Simulation summary

*BH$_{2}$F → *BH$_{2}$ + *F over Rh(100) | r2SCAN+rVV10//rev-vdW-DF2 (remark: the same calculation in rev-vdW-DF2 missed its lab check; the path may rise further; only an estimate, as no saddle converged; further bonds break past the saddle) | E$_{TS}$ − E$_{IS}$, with the adsorbed reactant as initial state 0.01 eV | transition-state energy relative to the gas-phase reactant -0.13 eV
rutile tin(IV) oxide [P4$_{2}$/mnm, #136], $\mathrm{Sb_{Sn}}$-$\mathrm{N_{O}}$ pair, spin-1/2 center with charge +1, near-Cs symmetry | r2SCAN on HSE06 geometries | spin population summed over all N atoms 0.91 electrons | spin population summed over all O atoms 0.11 electrons | spin population summed over all Sb atoms -0.01 electrons | spin population summed over all Sn atoms -0.01 electrons
InGaZnO$_{4}$ with an amorphous structure, reaction In-O + H2 → In-H + H-O of one molecule with one In-O bond, one In–O bond (2.09 Å, chosen for a low saddle-point energy), In under attack 5-fold coordinated by O, leaving O shared by 1 Zn and 2 In at 93° and 132° to the bond | rev-vdW-DF2 on r2SCAN+rVV10 geometries (remark: barely checked against measurements; a learned potential made the glass; other bonds change too; probably about 0.2 eV too low, to judge by coupled cluster on molecules; the search is unsure in glasses with a metal; reducing the cations instead may be far more favourable) | E$_{act}$ with respect to the molecule's most favorable state next to the bond 0.18 eV
intermediate of the gas-phase ligand exchange MoO2(acac)2 + BH3 → MoH(O)2(acac) + BH2OC(CH3)(CHC(CH3)(O)), singlet, with both the old and the new bonds; acac: acetylacetonate | ωB97X-D3(BJ) | r_Mo–O (bond cleaved in the reaction) 1.96 Å | bond order (Mayer) of the Mo–O bond broken on going from reactants to products 0.65 | r_B–H (bond cleaved in the reaction) 1.24 Å | bond order (Mayer) of the B–H bond broken on going from reactants to products 0.68 | Mo–H separation for the bond created by the reaction 2.10 Å | Mo–H Mayer BO (bond made in the reaction) 0.25
hydroxylated m-HfO$_{2}$($\bar{1}$11) slab with 2.3 singly coordinated and 2.3 bridge-bonded OH groups per nm² of surface, surface O atom (bonded to Hf, and to Hf of the adsorbate; accepting an H bond from O; level with the adsorbate-free surface's top heavy atom) beside the adsorbed product of the step O-Hf(NMe2)3* + O → O-Hf(NMe2)2(NMeCH2)* + OH (earlier: Hf(NMe2)4 binds at O-H and loses NMe2 as HNMe2), adsorbate coverage of 0.76 per nm² | r2SCAN on r2SCAN+rVV10 geometries (remark: the product may have lower forms) | ground-state QTAIM charge of O -1.25 e | Bader charge on core-ionised O, counting the hole's positive charge -0.75 e
the reaction Ir(CH2CHCH2)(CO)3* → Ir(CH2CHCH)(CO)3* + H* on Ir(111) precovered with 5.6 CO per nm², 1.61 nm² cell | rev-vdW-DF2 (remark: the barrier may be far too high, as the path may not begin at the reactant's lowest pose) | C-H bond length in the transition state (breaking bond) 1.57 Å | magnitude of the imaginary frequency at the transition state in the rigid-slab approximation 583 cm^-1 | net charge on the adsorbate at the saddle point (Bader partitioning) -0.37 e | ZPVE correction to the forward barrier height -0.16 eV
tungsten silicide [I4/mmm, #139], C11b, tension ∥ [111], all other σ$_{ij}$ = 0 | r2SCAN meta-GGA (remark: past the first instability in r2SCAN) | transverse strain along [1$\bar{1}$0] at 12.5% tensile strain -2.1 % | transverse strain along [1$\bar{1}$0] at 15% tensile strain -2.6 % | transverse strain along [1$\bar{1}$0] at 17.5% tensile strain -2.9 % | transverse strain along [1$\bar{1}$0] at 18.1% tensile strain -3.0 % | transverse strain along [1$\bar{1}$0] at 18.8% tensile strain -3.0 % | transverse strain along [1$\bar{1}$0] at 19.4% tensile strain -3.1 %
single Pd adatom on the Si-terminated surface of the MnP-type PdSi(001) slab, unreconstructed, termination with the lowest surface energy | RPBE (remark: not checked against measurements; its lowest form is 2 × Si vacancy plus 2 × Si adatom plus Pd adatom; a lower form of the defect may exist; may depend on the cell's size; may not be converged with the cell's size; this ideal face wouldn't be stable in equilibrium) | E$_{f}$,eff (300 °C, stoichiometric bulk reference) -1.90 eV
(0001)-oriented ruthenium with 1.3 × 10¹⁴ nitrogen atoms/cm² added to its bare surface, recoil ejection of N from the surface, primary knock-on atom N in the topmost position, 3 N–Ru bonds to the slab, directed along the normal toward vacuum, 0.76 nm² cell, 0 K | r2SCAN meta-GGA | mean nitrogen-ruthenium bond length to the surface before the kick 1.92 Å | Bader effective charge of the struck nitrogen atom before momentum transfer -0.84 e | average QTAIM charge of the Ru atoms directly bonded to it before the impulse 0.22 e
bixbyite diindium trioxide [Ia$\bar{3}$, #206], $\mathrm{Tc_{In}}$ center, 6-coordinate In site, mean In–O bond length 2.18 Å, spin-only moments 2 μB (charge +2) and 3 μB (charge +1), charge +2 in a higher-lying local minimum | HSE06 hybrid DFT | generalized coordinate change ΔQ, charge states +2/+1 1.69 amu^½ Å | maximum atomic displacement between charge states +2 and +1 0.14 Å
amorphous In-Zn oxide (In:Zn = 1:3), O atom (bonded to 1 In and 3 Zn; 3.05 Å from the defect) at an O vacancy holding two H (charge +2; as one H on metal and a hydroxyl; the missing O was bonded to 4 Zn; nearest metals Zn at 1.9 Å, Zn at 1.9 Å, Zn at 2.1 Å, Zn at 3.2 Å and Zn at 3.4 Å) | r2SCAN meta-GGA (remark: not checked against measurements; a learned potential made the glass; without the cell's charged background, about 0.2 eV higher per unit of positive charge; with the core hole its sign may differ) | initial-state contribution to the O 1s binding energy shift from the average over O atoms in the defect-free film -0.06 eV | initial-state chemical shift of the O 1s XPS binding energy from the same atom's defect-free value -0.07 eV
gas-phase addition pathway from OsO$_{4}$ + BCl$_{3}$ to OsO$_{3}$(BCl$_{2}$O)Cl | PW6B95-D3(BJ) on a saddle from the learned potential OrbMol-v2 (remark: not checked against measurements; DFT didn't confirm this saddle) | saddle-point electronic energy relative to the reactant asymptote on the singlet PES (step 2 of 2) 41.1 kJ/mol
[Mn(H$_{3}$SiO$_{4}$)$_{2}$(H$_{2}$O)$_{4}$](aq), octahedral, sextet, ligand bound by 2 O, protonated at O ×6; ligand, in any protonation state: silicate | ωB97M-V/SMD//B3LYP-D4 with no outer waters | q$_{IAO}$(Mn) 1.44 e | average net charge per H$_{3}$SiO$_{4}$ ligand from IAO population analysis -0.83 e | average intrinsic atomic orbital (IAO) charge per coordinated water molecule 0.05 e | q$_{IAO}$(most positive H) 0.429 e | unpaired spin population on the Mn atom 4.79
initially bare monoclinic ZrO2(-111), then modified (O replaced by 2 F: 3.0 per nm²), recoil ejection of Zr from the surface, kick along the outward normal to the Zr atom, which has 4 Zr-O and 3 Zr-F bonds to the surface and lies 1.76 Å below the highest atom, 1.33 nm² cell at 0 K, one trajectory after a recoil of 20.15 eV, the departing fragment being the kicked atoms with any ligands that hung on them, less any that have broken away | r2SCAN molecular dynamics | F$_{max}$, restoring force on the departing fragment 8.66 eV/Å | upward displacement of the departing fragment at the peak retarding force 2.21 Å
clean InP (110), reaction N (adatom) + P (top layer) → N (top layer) + P (adatom) (incorporation of an adatom), A = 1.47 nm² per surface cell | RPBE//r2SCAN+rVV10 (remark: not checked against measurements; includes a rearrangement of the surface) | incorporation energy E$_{inc}$, negative for favourable incorporation 0.34 eV
additional cobalt atom in the amorphous Zr$_{2}$Al$_{2}$O$_{7}$ matrix, charge state +1, ground-state site in each structural model, averaged over models | r2SCAN meta-GGA (remark: this method missed its lab check; a learned potential made the glass) | NN distance around Co 2.00 Å
splitting of adsorbed SiIOCH$_{3}$ into adsorbed SiOCH$_{3}$ and one iodine adatom on the silicon-terminated (210) face of HfSi (axis lengths b < c < a) | rev-vdW-DF2 | Si-I bond length in the transition state (breaking bond) 3.48 Å | magnitude of the imaginary frequency at the transition state in the rigid-slab approximation 64 cm^-1 | net charge on the adsorbate at the saddle point (Bader partitioning) -0.81 e | ZPVE correction to the forward barrier height -0.01 eV
amorphous Ga-Zn oxide (Ga:Zn = 5:1), Zn atom (bonded to 5 O; to 4 O without the defect; 3.85 Å from the defect) at interstitial H (charge -1; as H on metal; nearest metals Ga at 1.6 Å, Zn at 2.2 Å, Zn at 2.8 Å, Ga at 2.9 Å and Ga at 3.0 Å) | HSE06 on r2SCAN geometries (remark: such values missed their lab check; a learned potential made the glass; usually not the lowest form at this charge) | ⁶⁷Zn C_Q -11.6 MHz
MgO [Fm-3m], Ti on Mg's site, charge 0, spin 1, about C2h symmetry, nucleus: Ti with 6 O at 2.14 to 2.19 Å, part of the defect and with the most spin | HSE06 hybrid DFT (remark: transition-metal guests' couplings missed their lab check; much of the isotropic part may be the PAW potential's error; the orbital term is left out, and may be large) | isotropic hyperfine parameter a for ⁴⁷Ti 39.4 MHz
Pd$_{3}$Be [Cmcm, #63] | RPBE (remark: not checked against measurements) | ρ₀λ product along a (constant mean free path approximation) 9.91 ×10⁻¹⁶ Ω m² | b-axis ρ₀λ figure of merit in the constant-mean-free-path approximation 13.0 ×10⁻¹⁶ Ω m² | resistivity–mean free path product for transport along c, constant-λ approximation 15.6 ×10⁻¹⁶ Ω m² | orientation-averaged ρ₀λ figure of merit in the constant-mean-free-path approximation 12.4 ×10⁻¹⁶ Ω m²
gallium mononitride, $\mathrm{V_{Ga}}$-$\mathrm{Si_{Ga}}$ pair, net magnetization 1 μB (q = -1), 0 μB (q = -2) | HISS + one-dimensional multiphonon theory with HSE06 coupling (remark: such values missed their lab check badly, and real capture can be far faster) | σ$_{n}$ (direct multiphonon, 300 K, q = -1) 6.6e-22 cm²
polar Pca2₁ phase of Hf$_{0.5}$Zr$_{0.5}$O$_{2}$ with 12.5 cat.% Sc and compensating vacancies on 3.12% of O sites, ε = +2% (biaxial), (001) film, Hf$_{14}$Zr$_{14}$Sc$_{4}$O$_{62}$ SQS supercell, uniform P reversal, oxygen moving across the cation planes via a Pbcm structure | r2SCAN+rVV10 (remark: this method missed its lab check; real films switch at far lower fields) | intrinsic coercive field from max. dE/dP along the path, forward switching 18.5 MV/cm | ideal coercive field from the steepest point of the switching energy profile, backward 17.8 MV/cm
CdTe:N (F-43m, N_N = 4.5×10²⁰ cm⁻³, 3.12% of Te sites), periodic doping, neutral charge state, lattice vectors held at pristine r2SCAN+rVV10 values, SOC off | TASK on r2SCAN geometries (remark: the same calculation in HSE06 missed its lab check) | blue shift of the absorption edge -0.033 eV | free-hole optical mass m$_{opt}$ 0.663 m_e | unscreened plasma frequency 0.969 eV
gaseous Al(EtCp)Me2, name: (ethylcyclopentadienyl)dimethylaluminium | binary-encounter-Bethe (BEB) theory on G0W0 levels//ωB97X-D3(BJ) (remark: this method missed its lab check) | maximum total electron-impact ionization cross section 27.7 Å²
molybdenum monocarbide [P$\bar{6}$m2, #187], vacancy-mediated migration of Si, substituting for C, as a complex with a vacant C site | r2SCAN meta-GGA | Bader charge of Si in the lowest-energy configuration 0.17 e | Si magnetic moment in the lowest-energy configuration 0 μB | relaxation volume in the lowest-energy state 9.0 Å³ | shortest Si–Mo interatomic distance in the most stable configuration 2.31 Å | shortest Si–C interatomic distance in the most stable configuration 2.82 Å
gaseous RhCp(vtms), name: (cyclopentadienyl)(vinyltrimethylsilane)rhodium | ωB97M-V//ωB97X-D3(BJ) | Rh 4d contribution to the orbital occupied by the extra electron in the rearranged anion 58 % | C 2p contribution to the orbital occupied by the extra electron in the rearranged anion 34 % | ⟨r²⟩^(1/2) of the extra electron's orbital in the rearranged anion 1.8 Å
amorphous indium gallium oxide with an atomic In:Ga ratio of 2:1, O atom (neighbours In at 2.08 Å (which has 5 O), In at 2.11 Å (5 O), In at 2.18 Å (6 O); 2.24 Å from the defect) at an O vacancy (charge +2; the missing O was bonded to 3 In; nearest metals In at 2.2 Å, In at 2.3 Å, In at 2.5 Å, In at 3.4 Å and In at 3.4 Å) | HSE06 ΔSCF on r2SCAN geometries (remark: not checked against measurements; a learned potential made the glass; without the cell's charged background, about 0.2 eV higher per unit of positive charge) | O 1s XPS binding energy shift vs. the mean over O atoms in the defect-free film 0.53 eV
additional molybdenum atom in the amorphous Y$_{2}$O$_{3}$ matrix, net charge +3, mean of the cells | HSE06 on r2SCAN geometries (remark: not checked against measurements; a learned potential made the glass; a lower path may be missing; the glass settles at the lowest site, which raises the barrier) | migration barrier over 10 Å from the lowest-energy site 4.60 eV
BiSbTe$_{3}$ [P2/m, #10], $\mathrm{Pt_{Sb}}$ center, alloy with an ordered atomic arrangement | r2SCAN+rVV10 | d$_{min}$(Pt–Te), q = +1 2.74 Å | Pt off-site displacement, q = +1 0.27 Å | d$_{min}$(Pt–Te), q = -1 2.67 Å | Pt off-site displacement, q = -1 0.28 Å
α-Al2O3 [R-3c], As on Al's site, neutral | HSE06 (partly with r2SCAN force constants) + T-matrix (remark: not checked against measurements) | lowest phonon scattering resonance frequency (sharp or broad) from phase-shift analysis 4.8 THz
amorphous SiO2 with 2.1 OSiMe3 and 2.1 OH per nm², O atom (in C2HF3O2; bonded to H and C; donating an H bond to O) of reacted CF3COOH (turned into C3H4F3O2 (with CH3 from the slab, on Si)), coverage 0.69 per nm² | r2SCAN on r2SCAN+rVV10 geometries (remark: one small patch, and a learned potential made the glass; the surface is metastable, as it has a lower form; other products may be lower) | ground-state QTAIM charge of O -1.18 e | Bader charge on core-ionised O, counting the hole's positive charge -0.73 e | core-hole-induced increase in the adsorbate's Bader electron count (overestimates CT) 0.29
non-crystalline In–Ga–Zn oxide with [In]:[Ga]:[Zn] = 2:3:1, In atom (with a share of the trapped electrons; neighbours O at 2.09, 2.13, 2.15 and 2.62 Å; nearest metal In at 2.88 Å; 3.48 Å from the defect) at interstitial H (charge -1; as a hydroxyl; nearest metals Ga at 2.5 Å, In at 2.6 Å, In at 2.7 Å, In at 3.0 Å and In at 3.2 Å) | HSE06 on r2SCAN geometries (remark: such values missed their lab check, which had only other elements; a learned potential made the glass; it may ionize in a larger cell; metals trap two of the electrons, and in HSE06 such forms are almost never as stable as charge +1; the sign means little, as η is near 1) | QCC C_Q for In-115 -299 MHz | quadrupolar asymmetry parameter η$_{Q}$ 0.95